DFT results

Compound & Space group & Functional & Result \\
\hline
Ti8VSb2 & Immm, orthorhombic & DFT-r2SCAN & Ti–V nearest-neighbor distance 2.41 angstrom; shortest Ti–Ti bond length 2.73 angstrom; Ti–Sb nearest-neighbor distance 2.86 angstrom \\
Ga(NO2)(NO3)4 & I-4, tetragonal & r²SCAN+rVV10 & average Bader charge of Ga 1.99 e; average Bader charge of N 0.93 e; average Bader charge of O -0.48 e \\
Sc2FeIr9 & P4/mmm, tetragonal & DFT-r2SCAN & bulk resistivity times mean free path along the axis where the product is largest 14.1 ×10⁻¹⁶ Ω m² \\
Ca2AcNbN4 & Pmn21, orthorhombic & DFT-r2SCAN & formation enthalpy -1.39 eV/atom \\
Sr2CoO3Cl & P21/m, monoclinic & r²SCAN+U & K0 70 GPa \\
Zr3SnO4F6 & Fm-3m, cubic & r²SCAN with spin–orbit coupling & SOC-induced valence-band spin splitting 0.00 meV; k-linear spin-splitting coefficient of the valence band 0.00 eV Å; conduction band spin-splitting energy 0.00 meV; spin-splitting coefficient α for conduction electrons 0.00 eV Å \\
LiSO3Br & C2/m, monoclinic & r²SCAN+rVV10 & occupation n_3p per S atom 1.5; occupied S 3p band centre relative to the VBM -6.53 eV; occupation n_4p per Br atom 5.1; occupied Br 4p band centre relative to the VBM -1.05 eV; occupation n_2p per O atom 4.9; occupied O 2p band centre relative to the VBM -3.38 eV \\
NaNiScF6 & P-31c, trigonal & r²SCAN+U & valence band effective density of states Nv at 300 K 3.6e+21 cm⁻³; energy separation to the next valence band of the same spin 0.00 eV; energy offset to the valence-band maximum of the other spin channel 0.17 eV \\
Cs8HfMo6O24 & C2/m, monoclinic & DFT-r2SCAN & occupation n_5p per Cs atom 5.9; occupied Cs 5p band centre relative to the VBM -5.81 eV; occupation n_5d per Hf atom 1.6; occupied Hf 5d band centre relative to the VBM -3.06 eV; occupation n_4d per Mo atom 3.5; occupied Mo 4d band centre relative to the VBM -3.16 eV \\
ScCrAs2 & R-3m, rhombohedral & DFT-r2SCAN & ε″ (interband, 0.5 eV) 20; ε″ (interband, 0.75 eV) 18; ε″ (interband, 1 eV) 17; ε″ (interband, 1.25 eV) 15; ε″ (interband, 1.5 eV) 15; ε″ (interband, 2 eV) 16 \\
Ba2Pd4InSn & P-3m1, trigonal & DFT-r2SCAN & ε″ (interband, 3 eV) 5.9; ε″ (interband, 5 eV) 4.4 \\
Ag3CrCl2F6 & C2/m, monoclinic & r²SCAN+U & saturation magnetization 0.062 T; spin polarization ratio at the Fermi level 85 % \\